| Formula | Symmetry | Case | Functional | Remark | Calculated E_gap [eV] | observed |
|---|---|---|---|---|---|---|
| W2IrTe4I3 | P312 | - | HSE06 | - | 1.30 | - |
| UAuCsTe3 | Cmcm | - | r2SCAN+rVV10 | - | 0.00 | - |
| SbAsO3 | P21/c | - | r²SCAN | - | 3.80 | - |
| LuCs3Cl6 | Fm-3m | - | HSE06 | - | 6.13 | - |
| CuCsBr2 | I-42d | - | HSE06 | - | 2.78 | - |
| Hg3Te2 | P2_1 | - | r²SCAN | - | 0.07 | - |
| BiRhSb | P2_1/c | - | r²SCAN | - | 0.00 | - |
| Pt2YB | P6_222 | nonmagnetic calculation | PBE | - | 0.00 | - |
| Li5AsTe | P63/mmc | - | r2SCAN+rVV10 | - | 2.13 | - |
| Au3Cs3Sb2 | R-3m | - | PBE | - | 1.32 | - |
| LuRbCs2Cl6 | Fm-3m | - | r2SCAN0 | - | 7.46 | - |
| Al9Y2Ca4Li3 | R-3m | - | r²SCAN | - | 0.00 | - |
| Ti2YKO6 | Pmc2_1 | - | r2SCAN+U | - | 3.09 | - |
| NaP | C2221 | - | r²SCAN | - | 1.33 | - |
| RhAsS | P2_13 | - | QSGW | - | 1.84 | RhAsS (phase not stated): band gap = 1.2 eV |
| GaCuPr2O6 | P2_1/c | - | r²SCAN | 4f levels left out | 0.76 | - |